ordered Ga0.5Al0.5P0.5Sb0.5 (space group Pmm2) by GGA-PBEsol (remark: doubtful: the gap is so narrow that the bands may be inverted) => hole mass (harmonic mean over directions) 0.151 m_e